Computed values

formula, space group, theory, result
Y₃RhSe₂, "Immm, No. 71", HSE06, magnitude of the largest Y magnetic moment within atomic spheres 0.16 Bohr magnetons
Ba2RhPtN, P4/mmm, HSE06, magnitude of the largest Rh magnetic moment within atomic spheres 0.58 Bohr magnetons
Sr3Fe2RuO9, P4/mmm, HSE06, magnitude of the largest Fe magnetic moment within atomic spheres 3.67 Bohr magnetons; magnitude of the largest Ru magnetic moment within atomic spheres 1.55 Bohr magnetons; magnitude of the largest O magnetic moment within atomic spheres 0.22 Bohr magnetons
Cs2NbI2Cl4, I4/mmm, HSE06, magnitude of the largest Nb magnetic moment within atomic spheres 0.64 Bohr magnetons